Computed values

B1 P1 [I4̄m2], neutral V_B defect, +1.6% biaxial strain in the (001) plane, 32-atom supercell by PBE → mean outward shift of the defect site's first shell of neighbours 0.032 Å, largest shift of a host atom 0.051 Å
Au1 Mn1 [Pm3̄m], neutral V_Au defect, 32 atoms per supercell by PBEsol → mean outward shift of the defect site's first shell of neighbours -0.078 Å, largest shift of a host atom 0.078 Å
HfZr2Se6 [P-3m1], neutral Hf vacancy, 36-atom cell by PBE+D3(BJ) → mean outward shift of the defect site's first shell of neighbours -0.050 Å, largest shift of a host atom 0.077 Å
As1 Ga2 Sb1 [R3m], neutral V_Sb defect (site 1 of 2), 32 atoms per supercell by PBEsol → mean outward shift of the defect site's first shell of neighbours -0.318 Å, largest shift of a host atom 0.528 Å
S4 Ta1 W1 [P3̄m1], neutral S_W defect, 48 atoms per supercell by PBE+D3(BJ) → mean outward shift of the defect site's first shell of neighbours 0.055 Å, largest shift of a host atom 0.122 Å
Al4 Ba1 Hf1 [R3m], neutral V_Hf defect, +1% biaxial strain in the (111) plane, 24-atom supercell by PBE → mean outward shift of the defect site's first shell of neighbours 0.047 Å, largest shift of a host atom 0.377 Å
Ge1 Si9 [Cm], neutral V_Si defect (site 9 of 9), 30 atoms per supercell by r2SCAN → mean outward shift of the defect site's first shell of neighbours -0.134 Å, largest shift of a host atom 0.205 Å
Hf1 O8 Ti2 W1 [Cmm2], neutral V_Ti defect (site 2 of 2), 24 atoms per supercell by PBEsol → mean outward shift of the defect site's first shell of neighbours 0.159 Å, largest shift of a host atom 0.247 Å
Se8 Ta1 Ti3 [P3̄m1], neutral V_Se defect (site 2 of 4), 36 atoms per supercell by PBE+D3(BJ) → mean outward shift of the defect site's first shell of neighbours 0.271 Å, largest shift of a host atom 0.300 Å
Ge1 Ru2 Zn1 [P4/mmm], neutral V_Zn defect, 32 atoms per supercell by PBEsol → mean outward shift of the defect site's first shell of neighbours 0.016 Å, largest shift of a host atom 0.086 Å
Ba3 Hf1 O9 Pb2 [P4/mmm], neutral V_Pb defect, 30 atoms per supercell by r2SCAN → mean outward shift of the defect site's first shell of neighbours 0.083 Å, largest shift of a host atom 0.183 Å
In3AlAsSb3 [R3m], neutral As-on-Al antisite, 32-atom cell by PBEsol → mean outward shift of the defect site's first shell of neighbours 0.053 Å, largest shift of a host atom 0.394 Å
Al6 B1 Ga1 P8 [P4̄2m], neutral V_P defect (next to 3 Al and 1 Ga), 32 atoms per supercell by PBE → mean outward shift of the defect site's first shell of neighbours -0.183 Å, largest shift of a host atom 0.374 Å
chalcopyrite CuGaSe₂ [I4̄2d], neutral V_Ga defect, 32 atoms per supercell by PBEsol → mean outward shift of the defect site's first shell of neighbours -0.169 Å, largest shift of a host atom 0.172 Å
filled skutterudite LaOs₄As₁₂, neutral V_As defect, 34 atoms per supercell by r2SCAN → mean outward shift of the defect site's first shell of neighbours 0.138 Å, largest shift of a host atom 0.229 Å
Al4 Co1 Ni3 [Im3̄m], neutral Ni_Al defect, 32 atoms per supercell by PBEsol → mean outward shift of the defect site's first shell of neighbours 0.007 Å, largest shift of a host atom 0.049 Å
Ba1 Bi1 Hf1 Sb1 [R3m], neutral V_Sb defect, 28 atoms per supercell by PBE → mean outward shift of the defect site's first shell of neighbours 0.382 Å, largest shift of a host atom 0.389 Å
In3Ga3P2Sb4 [P2], neutral P vacancy (site 1 of 2), 24-atom cell by PBE → mean outward shift of the defect site's first shell of neighbours 0.204 Å, largest shift of a host atom 0.820 Å
Mo1 S6 Ta1 W1 [Cm], neutral W_S defect (site 5 of 6), 27 atoms per supercell by rev-vdW-DF2 → mean outward shift of the defect site's first shell of neighbours 0.004 Å, largest shift of a host atom 0.154 Å
Al1 Cu1 Ni1 [Imm2], neutral V_Al defect, 27 atoms per supercell by PBE → mean outward shift of the defect site's first shell of neighbours -0.042 Å, largest shift of a host atom 0.258 Å
Mo4 S5 Se1 Te2 [P3m1], neutral Se_S defect (site 5 of 5), 36 atoms per supercell by PBE+D3(BJ) → mean outward shift of the defect site's first shell of neighbours 0.040 Å, largest shift of a host atom 0.045 Å
CdI2-type MgI₂ [P3̄m1], neutral Mg_I defect, 27 atoms per supercell by PBE+D3(BJ) → mean outward shift of the defect site's first shell of neighbours -0.642 Å, largest shift of a host atom 0.654 Å
Hf2Sn2S7Te [Cm], neutral S vacancy (site 3 of 5), 24-atom cell by r2SCAN → mean outward shift of the defect site's first shell of neighbours 0.114 Å, largest shift of a host atom 0.493 Å
Ge3 N8 Si1 Sn2 [Cm], neutral V_N defect (site 5 of 6), 28 atoms per supercell by PBEsol → mean outward shift of the defect site's first shell of neighbours -0.008 Å, largest shift of a host atom 0.294 Å
Cl8 Mn1 Na6 [Fm3̄m], neutral V_Cl defect (6-fold site), 30 atoms per supercell by PBEsol → mean outward shift of the defect site's first shell of neighbours 0.010 Å, largest shift of a host atom 0.013 Å
Mg1 O2 Pb1 [P4mm], neutral V_Mg defect (site 3 of 3), 24 atoms per supercell by rev-vdW-DF2 → mean outward shift of the defect site's first shell of neighbours 0.025 Å
Si3Ge2Sn [Imm2], neutral Si-on-Sn antisite, 30-atom cell by PBE → mean outward shift of the defect site's first shell of neighbours -0.175 Å, largest shift of a host atom 0.177 Å
Hf1 N3 Zr2 [I4/mmm], neutral V_Zr defect, 30 atoms per supercell by PBEsol → mean outward shift of the defect site's first shell of neighbours 0.076 Å, largest shift of a host atom 0.119 Å
Sm-type Li, neutral V_Li defect (site 2 of 2), 48 atoms per supercell by PBEsol → mean outward shift of the defect site's first shell of neighbours -0.032 Å, largest shift of a host atom 0.050 Å
Ag1 Zr2 [I4/mmm], neutral V_Zr defect, 27 atoms per supercell by PBE → mean outward shift of the defect site's first shell of neighbours -0.047 Å, largest shift of a host atom 0.149 Å
Ga1 In1 O3 [R32], neutral Ga_In defect, 40 atoms per supercell by r2SCAN → mean outward shift of the defect site's first shell of neighbours -0.118 Å, largest shift of a host atom 0.175 Å
Ge9 Sn1 [Cm], neutral V_Ge defect (site 8 of 9), 30 atoms per supercell by r2SCAN → mean outward shift of the defect site's first shell of neighbours -0.252 Å, largest shift of a host atom 0.321 Å